{"compound": "Al(N(CH3)2)I adsorbed on Al/Cu-terminated η2-CuAl(001) (axes b < c < a)", "method": "rev-vdW-DF2", "nearest-neighbour Al_ads–Cu_surf distance [Å]": 2.57, "shortest Al(adsorbate)–Al(surface) bond length [Å]": 2.66, "nearest-neighbour N_ads–Al_surf distance [Å]": 2.00, "d_Al–N of the adsorbed species [Å]": 1.97, "d_C–N of the adsorbed species [Å]": 1.49, "d_Al–I of the adsorbed species [Å]": 2.56}
{"compound": "Al(N(CH3)2)2(acac) adsorbed on Al/Cu-terminated θ-CuAl2(101)", "system": "acac: acetylacetonate", "method": "rev-vdW-DF2", "nearest-neighbour Al_ads–Cu_surf distance [Å]": 2.46, "shortest Al(adsorbate)–Al(surface) bond length [Å]": 3.02, "nearest-neighbour N_ads–Al_surf distance [Å]": 1.96, "length of the longest C-C bond within the adsorbed species [Å]": 1.50, "maximum Al-O bond length within the adsorbate [Å]": 1.88, "maximum C-O bond length within the adsorbate [Å]": 1.30}